CH2CNC* on O-precovered Ru(0001), 9.8 O nm⁻², 1.02 nm² cell | rev-vdW-DF2 | nearest-neighbour C_ads–Ru_surf distance 1.99 angstrom | nearest-neighbour N_ads–Ru_surf distance 2.23 angstrom | maximum C–N bond distance in the adsorbate 1.40 angstrom | C–C bond distance in the adsorbate 1.42 angstrom | maximum C–H bond distance in the adsorbate 1.10 angstrom